Calculated properties

Calculations on Cu2CdSnSeTe3 (Cm) with DFT-HSE06 (remark: doubtful: it includes the strain energy of another functional's geometry) yield a formation energy of -0.4 eV/atom.
Calculations on CuGePSe (R3m) with OFR2 (remark: doubtful: it includes the strain energy of another functional's geometry) yield a formation energy of -0.2 eV/atom.